Calculated properties

Y3Al3Cr2O12 in Ia-3d, at 600 K by r²SCAN+U → median free path (heat carriers) 47 nm, median speed (heat carriers) 4.3 km/s, median lifetime (heat carriers) 11 ps